DFT results

According to r2SCAN shifted to the HSE06 gap, Rb2Ti(PO4)2 (P-3) has a photon energy hν at the 1 per micron onset of direct absorption of 4.60 eV, a computed absorption onset energy minus bandgap of 0.06 eV, a photon energy hν at the 10 per micron onset of direct absorption of 4.76 eV, a coefficient of direct absorption for 589 nm light of 0.00 per μm and a theoretical maximum power conversion efficiency of a 0.5 μm thick solar cell from direct absorption of 0.0 %.
According to r2SCAN shifted to the HSE06 gap, Sr3YIrO6 (R-3c) has a photon energy hν at the 1 per micron onset of direct absorption of 3.91 eV, a computed absorption onset energy minus bandgap of 0.02 eV, a photon energy hν at the 10 per micron onset of direct absorption of 4.14 eV, a coefficient of direct absorption for 589 nm light of 0.00 per μm and a theoretical maximum power conversion efficiency of a 0.5 μm thick solar cell from direct absorption of 0.1 %.
According to r2SCAN+U shifted to the HSE06 gap, RbK2CrF6 (P21/c) has a photon energy hν at the 1 per micron onset of direct absorption of 8.45 eV, a computed absorption onset energy minus bandgap of 2.43 eV, a photon energy hν at the 10 per micron onset of direct absorption of 8.73 eV, a coefficient of direct absorption for 589 nm light of 0.00 per μm and a theoretical maximum power conversion efficiency of a 0.5 μm thick solar cell from direct absorption of 0.0 %.
According to r2SCAN+rVV10 shifted to the HSE06 gap, C14H19N7 (P-1) has a photon energy hν at the 1 per micron onset of direct absorption of 5.54 eV, a computed absorption onset energy minus bandgap of 0.07 eV, a photon energy hν at the 10 per micron onset of direct absorption of 5.65 eV, a coefficient of direct absorption for 589 nm light of 0.00 per μm and a theoretical maximum power conversion efficiency of a 0.5 μm thick solar cell from direct absorption of 0.0 %.
According to r2SCAN+rVV10 shifted to the HSE06 gap, CsCeHgBr6 (P312) has a photon energy hν at the 1 per micron onset of direct absorption of 5.22 eV, a computed absorption onset energy minus bandgap of 2.09 eV, a photon energy hν at the 10 per micron onset of direct absorption of 5.67 eV, a coefficient of direct absorption for 589 nm light of 0.00 per μm and a theoretical maximum power conversion efficiency of a 0.5 μm thick solar cell from direct absorption of 0.1 %.
According to r2SCAN+U shifted to the HSE06 gap, UO(AsO4) (C2/c) has a photon energy hν at the 1 per micron onset of direct absorption of 4.96 eV, a computed absorption onset energy minus bandgap of 1.21 eV, a photon energy hν at the 10 per micron onset of direct absorption of 5.31 eV, a coefficient of direct absorption for 589 nm light of 0.00 per μm and a theoretical maximum power conversion efficiency of a 0.5 μm thick solar cell from direct absorption of 0.0 %.
According to r2SCAN+rVV10 shifted to the HSE06 gap, ordered KI0.8Cl0.2 (Immm) has a photon energy hν at the 1 per micron onset of direct absorption of 5.07 eV, a computed absorption onset energy minus bandgap of 0.09 eV, a photon energy hν at the 10 per micron onset of direct absorption of 6.06 eV, a coefficient of direct absorption for 589 nm light of 0.00 per μm and a theoretical maximum power conversion efficiency of a 0.5 μm thick solar cell from direct absorption of 0.0 %.
According to r2SCAN+rVV10 shifted to the HSE06 gap, Na3Sm2TmSe6 (C2/m) (remark: 4f levels left out) has a photon energy hν at the 1 per micron onset of direct absorption of 3.46 eV, a computed absorption onset energy minus bandgap of 0.88 eV, a photon energy hν at the 10 per micron onset of direct absorption of 3.55 eV, a coefficient of direct absorption for 589 nm light of 0.00 per μm and a theoretical maximum power conversion efficiency of a 0.5 μm thick solar cell from direct absorption of 1.2 %.
According to r2SCAN+rVV10 shifted to the HSE06 gap, UAs2O6 (C2/m) has a photon energy hν at the 1 per micron onset of direct absorption of 3.57 eV, a computed absorption onset energy minus bandgap of 0.50 eV, a photon energy hν at the 10 per micron onset of direct absorption of 3.77 eV, a coefficient of direct absorption for 589 nm light of 0.00 per μm and a theoretical maximum power conversion efficiency of a 0.5 μm thick solar cell from direct absorption of 1.0 %.
At the r2SCAN+rVV10 shifted to the HSE06 gap level, C8H4Cl2N2 (C2/c) shows a photon energy hν at the 1 per micron onset of direct absorption of 3.52 eV, a computed absorption onset energy minus bandgap of 0.12 eV, a photon energy hν at the 10 per micron onset of direct absorption of 3.72 eV, a coefficient of direct absorption for 589 nm light of 0.00 per μm and a theoretical maximum power conversion efficiency of a 0.5 μm thick solar cell from direct absorption of 1.1 %.
According to r2SCAN shifted to the HSE06 gap, CaAsO2I (P21/m) has a photon energy hν at the 1 per micron onset of direct absorption of 4.35 eV, a computed absorption onset energy minus bandgap of 0.46 eV, a photon energy hν at the 10 per micron onset of direct absorption of 4.56 eV, a coefficient of direct absorption for 589 nm light of 0.00 per μm and a theoretical maximum power conversion efficiency of a 0.5 μm thick solar cell from direct absorption of 0.0 %.
According to r2SCAN+rVV10 shifted to the HSE06 gap, AgZnBr3 (C2/m) has a photon energy hν at the 1 per micron onset of direct absorption of 3.91 eV, a computed absorption onset energy minus bandgap of 0.80 eV, a photon energy hν at the 10 per micron onset of direct absorption of 4.72 eV, a coefficient of direct absorption for 589 nm light of 0.00 per μm and a theoretical maximum power conversion efficiency of a 0.5 μm thick solar cell from direct absorption of 0.6 %.
According to r2SCAN shifted to the HSE06 gap, HgCd(CO3)2 (C2/c) has a photon energy hν at the 1 per micron onset of direct absorption of 4.03 eV, a computed absorption onset energy minus bandgap of 0.82 eV, a photon energy hν at the 10 per micron onset of direct absorption of 5.10 eV, a coefficient of direct absorption for 589 nm light of 0.00 per μm and a theoretical maximum power conversion efficiency of a 0.5 μm thick solar cell from direct absorption of 0.3 %.
At the r2SCAN+rVV10 shifted to the HSE06 gap level, SrAl2SiS6 (C2/c) shows a photon energy hν at the 1 per micron onset of direct absorption of 4.47 eV, a computed absorption onset energy minus bandgap of 0.52 eV, a photon energy hν at the 10 per micron onset of direct absorption of 4.71 eV, a coefficient of direct absorption for 589 nm light of 0.00 per μm and a theoretical maximum power conversion efficiency of a 0.5 μm thick solar cell from direct absorption of 0.0 %.
At the r2SCAN shifted to the HSE06 gap level, Sr2HoCu2GaO7 (Ima2) (remark: 4f levels left out) shows a photon energy hν at the 1 per micron onset of direct absorption of 3.53 eV, a computed absorption onset energy minus bandgap of 0.73 eV, a photon energy hν at the 10 per micron onset of direct absorption of 3.57 eV, a coefficient of direct absorption for 589 nm light of 0.00 per μm and a theoretical maximum power conversion efficiency of a 0.5 μm thick solar cell from direct absorption of 0.9 %.
According to r2SCAN shifted to the HSE06 gap, TlYIn2O6 (R3) has a photon energy hν at the 1 per micron onset of direct absorption of 2.93 eV, a computed absorption onset energy minus bandgap of 0.34 eV, a photon energy hν at the 10 per micron onset of direct absorption of 3.62 eV, a coefficient of direct absorption for 589 nm light of 0.00 per μm and a theoretical maximum power conversion efficiency of a 0.5 μm thick solar cell from direct absorption of 4.9 %.
At the r2SCAN+rVV10 shifted to the HSE06 gap level, C4H6N4O4 (P-1) shows a photon energy hν at the 1 per micron onset of direct absorption of 4.12 eV, a computed absorption onset energy minus bandgap of 1.20 eV, a photon energy hν at the 10 per micron onset of direct absorption of 4.16 eV, a coefficient of direct absorption for 589 nm light of 0.00 per μm and a theoretical maximum power conversion efficiency of a 0.5 μm thick solar cell from direct absorption of 1.8 %.
At the r2SCAN+rVV10 shifted to the HSE06 gap level, C14H8N2 (P21/c) shows a photon energy hν at the 1 per micron onset of direct absorption of 3.06 eV, a computed absorption onset energy minus bandgap of 0.21 eV, a photon energy hν at the 10 per micron onset of direct absorption of 3.11 eV, a coefficient of direct absorption for 589 nm light of 0.00 per μm and a theoretical maximum power conversion efficiency of a 0.5 μm thick solar cell from direct absorption of 3.6 %.
At the r2SCAN+rVV10 shifted to the HSE06 gap level, FrAgCu2Cl4 (I222) shows a photon energy hν at the 1 per micron onset of direct absorption of 4.38 eV, a computed absorption onset energy minus bandgap of 0.82 eV, a photon energy hν at the 10 per micron onset of direct absorption of 4.87 eV, a coefficient of direct absorption for 589 nm light of 0.00 per μm and a theoretical maximum power conversion efficiency of a 0.5 μm thick solar cell from direct absorption of 0.0 %.
At the r2SCAN+rVV10 shifted to the HSE06 gap level, Tl2ReCl2F4 (C2/m) shows a photon energy hν at the 1 per micron onset of direct absorption of 3.74 eV, a computed absorption onset energy minus bandgap of 0.41 eV, a photon energy hν at the 10 per micron onset of direct absorption of 5.29 eV, a coefficient of direct absorption for 589 nm light of 0.00 per μm and a theoretical maximum power conversion efficiency of a 0.5 μm thick solar cell from direct absorption of 0.7 %.
According to r2SCAN shifted to the HSE06 gap + spin-orbit coupling, BaPb2GeCl8 (P2/m) has a photon energy hν at the 1 per micron onset of direct absorption of 3.96 eV, a computed absorption onset energy minus bandgap of 0.18 eV, a photon energy hν at the 10 per micron onset of direct absorption of 4.37 eV, a coefficient of direct absorption for 589 nm light of 0.00 per μm and a theoretical maximum power conversion efficiency of a 0.5 μm thick solar cell from direct absorption of 0.1 %.
According to r2SCAN+rVV10 shifted to the HSE06 gap, TlScGeI6 (P312) has a photon energy hν at the 1 per micron onset of direct absorption of 3.01 eV, a computed absorption onset energy minus bandgap of 0.16 eV, a photon energy hν at the 10 per micron onset of direct absorption of 3.04 eV, a coefficient of direct absorption for 589 nm light of 0.00 per μm and a theoretical maximum power conversion efficiency of a 0.5 μm thick solar cell from direct absorption of 4.3 %.
At the r2SCAN+U shifted to the HSE06 gap level, AgNiF3 (Pnma) shows a photon energy hν at the 1 per micron onset of direct absorption of 4.69 eV, a computed absorption onset energy minus bandgap of 0.80 eV, a photon energy hν at the 10 per micron onset of direct absorption of 6.86 eV, a coefficient of direct absorption for 589 nm light of 0.00 per μm and a theoretical maximum power conversion efficiency of a 0.5 μm thick solar cell from direct absorption of 0.0 %.
At the r2SCAN+rVV10 shifted to the HSE06 gap level, Cs3K3HgCl8 (R-3m) shows a photon energy hν at the 1 per micron onset of direct absorption of 4.64 eV, a computed absorption onset energy minus bandgap of 0.51 eV, a photon energy hν at the 10 per micron onset of direct absorption of 5.05 eV, a coefficient of direct absorption for 589 nm light of 0.00 per μm and a theoretical maximum power conversion efficiency of a 0.5 μm thick solar cell from direct absorption of 0.0 %.